Calculated properties

- Ba2NiTe4O10Cl2 in P-1, neutral Te vacancy (3-fold site), 38-atom cell, from the pure elements: N12 (remark: doubtful: it includes the strain energy of another functional's geometry) energy of formation 5.75 eV
- ordered In0.6Ga0.4N in R3m, rhombohedral, neutral indium monovacancy (site 1 of 3), 30-atom supercell, referenced to the pure elements: r²SCAN energy of formation 6.13 eV
- CaAgF3 in R3c, rhombohedral, neutral interstitial copper atom, 30-atom supercell, referenced to the pure elements: r²SCAN energy of formation 2.46 eV
- BaAgF5 in P-1, triclinic, neutral fluorine monovacancy (site 3 of 5), 28-atom supercell, referenced to the pure elements: GGA-PBEsol (remark: doubtful: a label or description may not fit the structure that was computed) energy of formation 1.81 eV
- Sn2WMo2S10 in P1, neutral W-on-Mo antisite, 30-atom cell, from the pure elements: HSE (remark: doubtful: it includes the strain energy of another functional's geometry) energy of formation 0.14 eV
- V3P in Pm-3n, cubic, neutral vanadium monovacancy, V-rich environment, 32 atoms per supercell: DFT-LDA (remark: doubtful: it includes the strain energy of another functional's geometry) energy of formation 2.77 eV
- Sc4InAlN6 in Pmm2, orthorhombic, neutral nitrogen monovacancy (site 4 of 6), 48-atom supercell, referenced to the pure elements: r²SCAN energy of formation 2.92 eV
- VCuAl in I4mm, tetragonal, neutral interstitial hydrogen atom, 27-atom supercell, referenced to the pure elements: HSE (remark: doubtful: it includes the strain energy of another functional's geometry) energy of formation -0.15 eV
- ZrTa3Ir4Si4 in Pm, monoclinic, neutral tantalum monovacancy (next to 6 Ir, 5 Si, 2 Ta and 2 Zr), 24-atom supercell, referenced to the pure elements: HSE (remark: doubtful: it includes the strain energy of another functional's geometry) energy of formation 3.54 eV
- ScCoCuIn in F-43m, cubic, neutral cobalt-on-scandium antisite defect, 32-atom supercell, referenced to the pure elements: GGA-PBEsol (remark: doubtful) energy of formation 1.78 eV
- Ba6Bi3O2 in I4/mmm, neutral O interstitial, 33-atom cell, from the pure elements: HSE (remark: doubtful: it includes the strain energy of another functional's geometry) energy of formation -1.83 eV
- ZrAuCu4 in F-43m, cubic, neutral gold monovacancy, 24-atom supercell, referenced to the pure elements: AM05 (remark: doubtful: it includes the strain energy of another functional's geometry) energy of formation 3.58 eV